compound, space group, system, functional, remark, result
tetragonal pentatungsten trisilicide, "I4/mcm, no. 140", "randomly distributed W vacancies, 6.2 per 100 lattice sites, or 10% of the W sites, atoms at rest, averaged over directions", LDA + Kubo-Greenwood on PBEsol geometries, "not checked against measurements; spin-orbit coupling, which is left out, would probably raise it", electrical resistivity in the T → 0 limit 166 μΩ·cm; specific residual resistivity of the defects ρ_0/c 27 μΩ cm per % of sites
cubic cobalt disilicide, "Fm-3m, no. 225", "randomly distributed Co vacancies, 12.1 per 100 lattice sites, or 36% of the Co sites, atoms at rest, averaged over directions", LDA + Kubo-Greenwood on PBEsol geometries, not checked against measurements, electrical resistivity in the T → 0 limit 98.0 μΩ·cm; specific residual resistivity of the defects ρ_0/c 8.1 μΩ cm per % of sites
cubic rhodium metal, "Fm-3m, no. 225", "randomly distributed substitutional Si on Rh sites, 12.0 per 100 lattice sites, atoms at rest, averaged over directions", PBEsol + Kubo-Greenwood, not checked against measurements, electrical resistivity in the T → 0 limit 44.5 μΩ·cm; specific residual resistivity of the defects ρ_0/c 3.7 μΩ cm per % of sites
CuAl, C2/m, "antisite disorder, long-range order parameter 0.76, where 1 is ordered and 0 random, atoms at rest, averaged over directions", PBEsol + Kubo-Greenwood, not checked against measurements, electrical resistivity in the T → 0 limit 24.3 μΩ·cm
tetragonal niobium trialuminide, "I4/mmm, no. 139", "site-exchange disorder, D022 structure, long-range order parameter 0.50, where 1 is ordered and 0 random, atoms at rest, averaged over directions", r2SCAN + Kubo-Greenwood on PBEsol geometries, "not checked against measurements; unreliable and perhaps mostly an artifact, as the method gives even the perfect crystal a sizable resistivity; the host has few or slow carriers, so it may be off severalfold; a cell changed shape, which a film might not allow", electrical resistivity in the T → 0 limit 167 μΩ·cm
tetragonal zirconium trialuminide, "I4/mmm, no. 139", "site-exchange disorder, D023 structure, long-range order parameter 0.90, where 1 is ordered and 0 random, atoms at rest, averaged over directions", PBEsol + Kubo-Greenwood, not checked against measurements, electrical resistivity in the T → 0 limit 120 μΩ·cm
TaN, Fm-3m, "randomly placed Ta vacancies, 12.0 per 100 lattice sites, or 24% of the Ta sites, atoms at rest, averaged over directions", LDA + Kubo-Greenwood on PBEsol geometries, "not checked against measurements; the true value may be far higher, owing to localization; the perfect host distorts too; part may come from the host's own distortion", electrical resistivity in the T → 0 limit 276 μΩ·cm; specific residual resistivity of the defects ρ_0/c 23 μΩ cm per % of sites
orthorhombic nickel monosilicide, "Pnma, no. 62", "randomly distributed substitutional Si on Ni sites, 6.2 per 100 lattice sites, or 12% of the Ni sites, atoms at rest, averaged over directions", r2SCAN + Kubo-Greenwood on PBEsol geometries, "not checked against measurements; a cell changed shape, which a film might not allow", electrical resistivity in the T → 0 limit 83.7 μΩ·cm; specific residual resistivity of the defects ρ_0/c 13 μΩ cm per % of sites
cubic trimolybdenum silicide, "Pm-3n, no. 223", "randomly distributed Mo vacancies, 12.0 per 100 lattice sites, or 16% of the Mo sites, atoms at rest, averaged over directions", PBEsol + Kubo-Greenwood, not checked against measurements, electrical resistivity in the T → 0 limit 132 μΩ·cm; specific residual resistivity of the defects ρ_0/c 11 μΩ cm per % of sites
Ti3Al, P63/mmc, "randomly placed Ti vacancies, 6.2 per 100 lattice sites, or 8% of the Ti sites, atoms at rest, averaged over directions", LDA + Kubo-Greenwood on PBEsol geometries, "not checked against measurements; unreliable and perhaps mostly an artifact, as the method gives even the perfect crystal a sizable resistivity; the host has few or slow carriers, so it may be off severalfold", electrical resistivity in the T → 0 limit 176 μΩ·cm; specific residual resistivity of the defects ρ_0/c 28 μΩ cm per % of sites
non-crystalline TiSi₂, -, "melt-quenched, atoms at rest", LDA + Kubo-Greenwood on PBEsol geometries, the same calculation in r2SCAN missed its lab check on glasses; such Si-rich glasses come out far too low; a learned potential made the glass, resistivity at 0 K 175 μΩ·cm
hexagonal tantalum disilicide, "P6₂22, no. 180", "randomly located oxygen interstitial defects (O_i), 5.8 per 100 lattice sites, atoms at rest, averaged over directions", PBEsol + Kubo-Greenwood, not checked against measurements; the interstitials may not be on their most stable site; another site could change it twofold or more, electrical resistivity in the T → 0 limit 196 μΩ·cm; specific residual resistivity of the defects ρ_0/c 34 μΩ cm per % of sites
non-crystalline Mo₅₄Si₃₆C₁₀, -, "melt-quenched, atoms at rest", LDA + Kubo-Greenwood on PBEsol geometries, the same calculation in r2SCAN missed its lab check on glasses; a learned potential made the glass, resistivity at 0 K 177 μΩ·cm
Al, Fm-3m, "randomly placed P atoms on Al sites, 2.9 per 100 lattice sites, atoms at rest, averaged over directions", LDA + Kubo-Greenwood on PBEsol geometries, not checked against measurements, electrical resistivity in the T → 0 limit 5.7 μΩ·cm; specific residual resistivity of the defects ρ_0/c 2.0 μΩ cm per % of sites
Ni2Al3, P-3m1, "randomly placed interstitial O atoms, 6.0 per 100 lattice sites, begun on the site that a DFT search chose, atoms at rest, averaged over directions", r2SCAN + Kubo-Greenwood on PBEsol geometries, not checked against measurements; the interstitials may not be on their most stable site; another site could change it twofold or more; many interstitials left their starting site; not fully relaxed, electrical resistivity in the T → 0 limit 92.5 μΩ·cm; specific residual resistivity of the defects ρ_0/c 15 μΩ cm per % of sites
Ta, Im-3m, "randomly placed Si atoms on Ta sites, 3.0 per 100 lattice sites, atoms at rest, averaged over directions", LDA + Kubo-Greenwood on PBEsol geometries, not checked against measurements, electrical resistivity in the T → 0 limit 15.6 μΩ·cm; specific residual resistivity of the defects ρ_0/c 5.2 μΩ cm per % of sites
tetragonal molybdenum disilicide, "I4/mmm, no. 139", "randomly located hydrogen interstitial defects (H_i), 12.2 per 100 lattice sites, atoms at rest, averaged over directions", LDA + Kubo-Greenwood on PBEsol geometries, "not checked against measurements; the extrapolation to zero broadening is over 20% unsure; may be somewhat high, as the method gives the perfect crystal a resistivity too; the host has few or slow carriers, so it may be off severalfold", electrical resistivity in the T → 0 limit 13.2 μΩ·cm; specific residual resistivity of the defects ρ_0/c 1.1 μΩ cm per % of sites
cubic nickel monoaluminide, "Pm-3m, no. 221", "randomly distributed substitutional Ni on Al sites, 6.1 per 100 lattice sites, or 12% of the Al sites, atoms at rest, averaged over directions", r2SCAN + Kubo-Greenwood on PBEsol geometries, not checked against measurements, electrical resistivity in the T → 0 limit 18.9 μΩ·cm; specific residual resistivity of the defects ρ_0/c 3.1 μΩ cm per % of sites
non-crystalline Rh₂Si, -, "melt-quenched, atoms at rest", LDA + Kubo-Greenwood on PBEsol geometries, the same calculation in r2SCAN missed its lab check on glasses; a learned potential made the glass, resistivity at 0 K 142 μΩ·cm
orthorhombic HfAl intermetallic, "Cmcm, no. 63", "randomly distributed substitutional Hf on Al sites, 6.2 per 100 lattice sites, or 12% of the Al sites, atoms at rest, averaged over directions", r2SCAN + Kubo-Greenwood on PBEsol geometries, not checked against measurements, electrical resistivity in the T → 0 limit 118 μΩ·cm; specific residual resistivity of the defects ρ_0/c 19 μΩ cm per % of sites
Ni2Si, Pnma, "randomly placed Si atoms on Ni sites, 12.0 per 100 lattice sites, or 18% of the Ni sites, atoms at rest, averaged over directions", LDA + Kubo-Greenwood on PBEsol geometries, "not checked against measurements; many defects may have changed form on relaxing; a cell changed shape, which a film might not allow", electrical resistivity in the T → 0 limit 87.0 μΩ·cm; specific residual resistivity of the defects ρ_0/c 7.3 μΩ cm per % of sites
Al3V, I4/mmm, "antisite disorder, D022 structure, long-range order parameter 0.75, where 1 is ordered and 0 random, atoms at rest, averaged over directions", LDA + Kubo-Greenwood on PBEsol geometries, "not checked against measurements; unreliable and perhaps mostly an artifact, as the method gives even the perfect crystal a sizable resistivity; the host has few or slow carriers, so it may be off severalfold; run without spin, though such a defect may be magnetic", electrical resistivity in the T → 0 limit 250 μΩ·cm
non-crystalline Rh₂₀Si₈₀, -, "melt-quenched, atoms at rest", PBEsol + Kubo-Greenwood, the same calculation in r2SCAN missed its lab check on glasses; such Si-rich glasses come out far too low; a learned potential made the glass, resistivity at 0 K 265 μΩ·cm
Mo2N, I41/amd, "randomly placed O atoms on N sites, 6.2 per 100 lattice sites, or 19% of the N sites, atoms at rest, averaged over directions", LDA + Kubo-Greenwood on PBEsol geometries, "not checked against measurements; the perfect host distorts too; even the perfect host changes shape in PBEsol, so it may not keep this structure", electrical resistivity in the T → 0 limit 49.9 μΩ·cm; specific residual resistivity of the defects ρ_0/c 8.0 μΩ cm per % of sites